Calculated properties

[HSE06 ΔSCF on r2SCAN geometries] low-density amorphous InGaZnO₄ (4.75 g/cm³), metal with a share of the trapped electrons at interstitial H (charge -1; with two electrons trapped on metals) (remark: not checked against measurements; a learned potential made the glass; some sites may ionize in a larger cell; some sites aren't minima in HSE06; most sites include a lasting rearrangement of the glass; most sites are probably less stable than at charge +1): Ga 2p XPS BE shift variability between sites where the probed atom is Ga (1 SD, n = 6) = 0.25 eV
[HSE06 ΔSCF on r2SCAN geometries] a-InGaZnO (In:Ga:Zn = 2:3:1), nearest metal to an H on metal at an O vacancy holding one H (charge -1; with two electrons trapped on metals) (remark: not checked against measurements; a learned potential made the glass; most sites may ionize in a larger cell; some sites aren't minima in HSE06; some sites include a lasting rearrangement of the glass; most sites are probably less stable than at charge +1): Ga 2p XPS BE shift variability between sites where the probed atom is Ga (1 SD, n = 21) = 0.32 eV